Calculated properties

| formula | space group | case | theory | remark | result |
|---|---|---|---|---|---|
| reduced-density amorphous InGaZnO4 (ρ = 5.53 g cm⁻³) | - | Zn atom (bonded to 4 O; 2.46 Å from the defect) at interstitial H (charge -1; as a hydroxyl; nearest metals Zn at 2.4 Å, Zn at 2.5 Å, Zn at 2.7 Å, In at 3.2 Å and Ga at 3.3 Å) | HSE06 on r2SCAN geometries | such values missed their lab check; a learned potential made the glass; it may ionize in a larger cell; metals trap two of the electrons, and in HSE06 such forms are almost never as stable as charge +1; includes a lasting rearrangement of the glass | quadrupole coupling C_Q of ⁶⁷Zn 38.4 MHz |
| an isolated pair of neutral O and Co atoms | - | lowest electronic state found, head-on collision, by centre-of-mass energy | scalar-relativistic r2SCAN | not checked against measurements; r2SCAN's free Co atom has a configuration that isn't the lowest in CCSD(T) | distance of closest approach (at 1 eV) 1.224 Å; distance of closest approach (at 3 eV) 1.181 Å; distance of closest approach (at 10 eV) 1.081 Å; distance of closest approach (at 30 eV) 0.930 Å; distance of closest approach (at 100 eV) 0.723 Å |
| a-GaZnO (Ga:Zn = 5:1) | - | Zn atom (bonded to 4 O; to 5 O without the defect; 3.02 Å from the defect) at interstitial H (charge +1; as a hydroxyl; nearest metals Ga at 2.5 Å, Ga at 2.5 Å, Zn at 2.5 Å, Zn at 2.5 Å and Ga at 2.6 Å) | r2SCAN meta-GGA | not checked against measurements; a learned potential made the glass; includes a lasting rearrangement of the glass; without the cell's charged background, about 0.2 eV higher per unit of positive charge; with the core hole its sign may differ | initial-state Zn 1s binding-energy shift (relative to its element's mean in the defect-free film) 0.01 eV; initial-state Zn 1s binding-energy shift (relative to the same atom without the defect) 0.01 eV |
| vacancy–substitutional complex V_Te–W_Mo in a freestanding 2H-MoTe2 sheet | - | - | HSE06 hybrid DFT | such sites, shapes and spins missed their lab check | distance from the W atom to its nearest neighbour, Mo (charge +1) 2.66 Å; Bader charge of the W atom (charge +1) 0.74 e; net spin moment (charge 0) 0.0 μB; distance from the W atom to its nearest neighbour, Te (charge 0) 2.67 Å; Bader charge of the W atom (charge 0) 0.59 e; net spin moment (charge -1) 1 μB |
| amorphous In-Ga-Zn-O (In:Ga:Zn = 1:3:2) | - | O atom (bonded to 1 In, 2 Ga and 1 Zn; 2.65 Å from the defect) at an O vacancy holding two H (charge +2; as one H on metal and a hydroxyl; the missing O was bonded to 2 In, 1 Ga and 1 Zn; nearest metals Ga at 1.7 Å, In at 2.2 Å, Zn at 2.6 Å, In at 2.7 Å and Ga at 3.7 Å) | r2SCAN meta-GGA | such values missed their lab check; a learned potential made the glass | quadrupole coupling C_Q of ¹⁷O -1.51 MHz; field-gradient asymmetry η 0.62 |
| zinc blende SiGe | - | Mn interstitial (Mn_{i}), ordered alloy, ground-state structure in each charge state | DD-r2SCAN | the spin is unsure; not checked against measurements | lowest principal value of the elastic dipole (positive if it expands the crystal) (charge 0) 2.1 eV; middle principal value of the elastic dipole (positive if it expands the crystal) (charge 0) 2.1 eV; highest principal value of the elastic dipole (positive if it expands the crystal) (charge 0) 4.5 eV |
| AlH(CH3)2 adsorbed on CoAl(110) exposing both Al and Co atoms | - | - | detailed balance with unit sticking on optB88-vdW//rev-vdW-DF2 | the same calculation in rev-vdW-DF2 missed its lab check on binding energies; some starts fell apart, so it may be short-lived | log10 of the desorption rate constant in s⁻¹ (200 °C) -9.0; log10 of the desorption rate constant in s⁻¹ (300 °C) -4.5; log10 of the desorption rate constant in s⁻¹ (400 °C) -1.4 |
| free-standing (001) slab of polar orthorhombic (Pca21) HfO2 with 4 cation layers | - | polarization along c, H2O adsorbed on both sides, 2 per side per 26 Å² surface cell | PBEsol on r2SCAN+rVV10 geometries | not checked against measurements; it may have no barrier to the lower form; sensitive to the arrangement of H; only metastable | vacuum level at the polarization's positive face minus that at its negative face -0.60 eV |
| bare Ru(0001) | - | band of the symmetric Ru-F stretch of F bonded to three Ru (one mode per cell) at the reacting site before the step F* + BF2* → BF3 (earlier: BF3 dissociates at its bond to F), 1.0 nm² cell | DFT (PBEsol) | such values missed their lab check in r2SCAN+rVV10 | harmonic wavenumber 381 cm-1 |
| 4H-silicon carbide | No. 186 | B-on-Si substitution (BSi), 4H polytype, charge 0, spin 1/2, on the hexagonal site of Si, about Cs symmetry, nucleus: B with 3 C at 1.65 to 1.66 Å, part of the defect, 2.41 Å from the atom with the most spin | PBEsol on HSE06 geometries | - | isotropic ¹¹B hyperfine coupling a 3.86 MHz; axial ¹¹B hyperfine coupling b (A∥ = a + 2b) 1.64 MHz; quadrupole coupling eQVzz/h of ¹¹B 3.33 MHz; net spin on the atom (in its Voronoi cell) 0.024 electrons |
| H interstitial in 1:2:1 (In:Ga:Zn) amorphous In-Ga-Zn oxide | - | q = -1, hydroxyl site: O coordinated by Zn (1.99 Å), Zn (2.02 Å), Zn (2.14 Å), next O 2.55 Å away from H | r2SCAN meta-GGA | a learned potential made the glass; this method's wavenumbers just missed their lab check | harmonic O-H stretch wavenumber 3744 cm-1; O-H bond length 0.966 Å; Bader charge of H 0.58 e |
| benzotriazole adsorbed on bare monoclinic ZrO2(-111) | - | coverage 0.75 per nm², intact | rev-vdW-DF2//r2SCAN+rVV10 | - | adsorption energy (negative if bound) -1.50 eV |
| YNi4Si | No. 65 | r2SCAN-optimized geometry with lattice parameters c < a < b | r2SCAN meta-GGA | - | ballistic conductance per area (across the (001) plane) 0.680 ×10¹⁵ S/m²; ballistic conductance per area (across the (100) plane) 0.581 ×10¹⁵ S/m²; ballistic conductance per area (across the (010) plane) 0.728 ×10¹⁵ S/m²; ballistic conductance per area (across the (110) plane) 0.611 ×10¹⁵ S/m²; ballistic conductance per area (across the (101) plane) 0.645 ×10¹⁵ S/m²; ballistic conductance per area (across the (011) plane) 0.717 ×10¹⁵ S/m² |
| gas-phase dissociative attachment (e + NbO(NH2) → NH2⁻ + NbO) | - | - | PBE0-D3(BJ)//ωB97X-D3(BJ) | not checked against measurements | thermochemical threshold energy at 0 K 2.97 eV |
| gas-phase dissociative ionization e⁻ + MgCl(NHtBu) → Mg(NHtBu) + Cl⁺ + 2 e⁻ | - | - | r2SCAN-D4//ωB97X-D3(BJ) | not checked against measurements | thermochemical threshold energy at 0 K 17.85 eV |
| NH2/NH-terminated a-Si3N4 (4.3 and 4.3 nm⁻², respectively) versus OH-terminated a-SiO2 (4.1 nm⁻²) | - | initial uptake of bis(tert-butylimido)bis(dimethylamido)molybdenum with no inhibitor, precursor gas at 10 Pa | transition-state theory on HSE06-D3(BJ)//r2SCAN+rVV10 (no better than guessing on published processes) | r2SCAN+rVV10 missed its lab check on sticking probabilities; first steps on ideal surfaces, not a film's selectivity; one patch of a glass that a learned potential made; the slab has a lower form; this approach missed its lab check on selectivity; uptake on SiO2 may be too high | log10 of the uptake rate on Si3N4 over that on SiO2 (150 °C) -3.7; log10 of the uptake rate on Si3N4 over that on SiO2 (250 °C) -4.7; log10 of the uptake rate on Si3N4 over that on SiO2 (350 °C) -5.4 |